gaseous Cr(C2Me2)(CO)4⁻, anion of: (2-butyne)tetracarbonylchromium; ωB97M-V//ωB97X-D3(BJ); ground-state spin multiplicity (2S + 1) 2
gaseous Re(SiClF2)Cl4; ωB97M-V//ωB97X-D3(BJ); spin multiplicity of the ground state 3
gaseous Pt(NH2)2F4; ωB97M-V//ωB97X-D3(BJ) (remark: spin-contaminated; a species has a lower, rearranged form); spin multiplicity of the ground state 1
gaseous CoCp(CO)(OH2)⁺, cation of: aqua(carbonyl)(cyclopentadienyl)cobalt; ωB97M-V//ωB97X-D3(BJ); ground-state spin multiplicity (2S + 1) 2